InGaZnO4 (amorphous, low density, 5.24 g/cm³), O atom (bonded to 4 Zn; 3.85 Å from the defect) at interstitial H (charge +1; as a hydroxyl; nearest metals Ga at 2.4 Å, Zn at 2.5 Å, In at 2.9 Å, Zn at 2.9 Å and Zn at 3.0 Å) by r²SCAN (remark: such values missed their lab check; a learned potential made the glass; includes a lasting rearrangement of the glass) -> ¹⁷O QCC (C_Q) 1.23 MHz, EFG tensor asymmetry 0.76
In-Zn-O in the amorphous phase (In:Zn at. ratio 1:5), O atom (neighbours Zn at 1.93 Å (which has 4 O), Zn at 2.00 Å (4 O), In at 2.10 Å (5 O), Zn at 2.16 Å (5 O); 2.53 Å from the defect) at an O vacancy (charge +2; the missing O was bonded to 3 In and 2 Zn; nearest metals In at 2.5 Å, In at 2.5 Å, Zn at 2.5 Å, In at 2.6 Å and Zn at 2.7 Å) by LAK on r2SCAN geometries (remark: such values missed their lab check; a learned potential made the glass) -> ¹⁷O QCC (C_Q) 2.75 MHz, EFG tensor asymmetry 0.44
Ga-Zn-O in the amorphous phase (Ga:Zn at. ratio 1:2), O atom (bonded to 1 Ga and 2 Zn at 1.84 to 1.92 Å), no defects, quench #1 by r2SCAN with semicore states (remark: such values missed their lab check; a learned potential made the glass) -> ¹⁷O QCC (C_Q) 3.70 MHz
amorphous In-Ga-Zn oxide (In:Ga:Zn = 5:1:6), O atom (neighbours In at 2.14 Å (which has 5 O), In at 2.14 Å (5 O), In at 2.20 Å (5 O), Zn at 2.33 Å (4 O); 2.58 Å from the defect) at an O vacancy holding two H (charge 0; as two H on metals; the missing O was bonded to 3 In; nearest metals In at 2.0 Å, In at 2.4 Å, In at 2.5 Å, In at 2.6 Å and In at 3.1 Å) by r²SCAN (remark: such values missed their lab check; a learned potential made the glass; includes a lasting rearrangement of the glass) -> ¹⁷O QCC (C_Q) -2.28 MHz, EFG tensor asymmetry 0.28